Mg2In5Bi (Pbam), (100) facet, 13.6 Å slab | PBEsol | calculated band-gap energy 0.00 eV